Simulation summary

Crystal & Space group & Case & Method & Result \\
\hline
K7Sc15S18 & #148 & - & r²SCAN+rVV10 & theoretical density 2.49 g/cc; energy above the convex hull of competing phases 59 meV atom⁻¹; crystal binding energy relative to isolated atoms 4.98 eV per atom; DOS at the Fermi level 0.47 per eV per atom \\
MgCd3Te4 & #215 & - & DFT (r2SCAN) & ε_elec from r2SCAN 6.69 \\
yttrium molybdate & #15 & - & hybrid DFT (HSE06) & enthalpy of formation -2.54 eV per atom \\
SmNb4S8 & P63/mmc & - & DFT (r2SCAN) & enthalpy of formation -1.55 eV per atom \\
Hf3Zr7TlC9Sb & #156 & - & DFT (r2SCAN) & theoretical density 8.67 g/cc; energy above the convex hull of competing phases 20 meV atom⁻¹; crystal binding energy relative to isolated atoms 7.23 eV per atom; DOS at the Fermi level 0.21 per eV per atom \\
Ba3Mg2Sc2As2O5 & #139 & - & DFT (r2SCAN) & enthalpy of formation -2.65 eV per atom \\
Ag2Hg2InV3O12 & Cc & - & DFT (r2SCAN) & magnetization M 0.00 Bohr magnetons per atom \\
NaCd2ScHf2S8 & P2221 & - & r²SCAN+rVV10 & magnetization M 0.00 Bohr magnetons per atom \\
Pd5Cu4Be9 & #123 & - & DFT (r2SCAN) & theoretical density 7.60 g/cc; energy above the convex hull of competing phases 27 meV atom⁻¹; crystal binding energy relative to isolated atoms 4.25 eV per atom; DOS at the Fermi level 0.30 per eV per atom \\
thortveitite-type yttrium pyrosilicate & - & point defect H_{i} & DFT (r2SCAN) & binding energy (BE) of one additional H atom -2.45 eV; ΔV_rel(H_i) 1.9 Å^3; ΔM_tot of the cell on adding one H atom 1 Bohr magnetons \\
lanthanum tantalate & #36 & neutral point defect V_{O} & DFT (r2SCAN) & total magnetic moment difference (cell with one vacancy minus perfect cell) 0.00 Bohr magnetons \\
zinc pyrophosphate & #15 & - & a search for surface states (r²SCAN) & theoretical E_g(surface, semilocal) 4.50 eV \\